DFT results

With PET-OMat-S (machine-learned potential), we obtain for tetragonal BCaRu2SiSn (P4mm) an enthalpy of mixing ΔH_mix from the P4/mmm end members CaRu2BSi2 and CaRu2BSn2 of -28.40 meV per atom.